Computed values

- Sr2Zn4Sn3Ge (P-4m2): r²SCAN calculated band gap 0.0 eV
- Ba₄Pt₂Bi₅ (P2/m, #10): r2SCAN+rVV10 mean interband ε2 from 800 to 2500 nm 25
- Zn5Ga3 (Cmmm): r²SCAN permittivity at 633 nm (ε1) -35, permittivity at 633 nm (ε2) 29
- PIO₄ (C2/c, #15): r²SCAN mean electron mass 1.30 electron masses
- Cu₃ReCl₂F₆ (C2/m, #12): r2SCAN+rVV10 plasma frequency 0.68 eV, rms Fermi velocity 0.90 ×10⁵ m/s, resistivity times mean free path 109 ×10⁻¹⁶ Ω m², lowest plasma frequency 0.44 eV, highest plasma frequency 0.91 eV, resistivity times mean free path along best axis 74.4 ×10⁻¹⁶ Ω m²
- YAu₃Zn₂ (P6₃/mmc, #194): r²SCAN calculated band gap 0.0 eV
- BaMn₂Se₃ (Cmcm, #63): r2SCAN+rVV10 electron density of states mass 0.81 m_e, effective density of conduction states at 300 K 1.8e+19 per cm³, distance to the next conduction band of its spin 0.31 eV, hole mass 0.92 m_e, hole density of states mass 4.0 m_e, effective density of valence states at 300 K 2e+20 per cm³
- Y₅Sb₂Te₂ (Cmce, #64): r2SCAN+rVV10 mean Bader charge (Y) 1.46 e, mean Bader charge (Sb) -1.94 e, mean Bader charge (Te) -1.71 e
- PtZnSn (Pnma, #62): r²SCAN reflectance (450 nm) 42 %, reflectance (550 nm) 67 %, reflectance (633 nm) 78 %, reflectance (650 nm) 79 %
- Na₂Li₂ZnTeO₆ (C2, #5): r²SCAN electron density of states mass 0.46 m_e, effective density of conduction states at 300 K 7.8e+18 per cm³, distance to the next conduction band 3.75 eV, hole mass 6.5 m_e, hole density of states mass 11 m_e, effective density of valence states at 300 K 8.9e+20 per cm³
- PdPtCuSn (F-43m, #216): r²SCAN nearest neighbours (Pd–Cu) 2.72 Å, nearest neighbours (Pd–Sn) 2.72 Å, nearest neighbours (Pt–Cu) 2.72 Å
- ThHSI (R3m, #160): r2SCAN+rVV10 distance to the next valence band 0.45 eV